Simulation summary

DFT (r2SCAN) gives the Ge (110)–AuCu interface an interface energy of 0.74 J/m².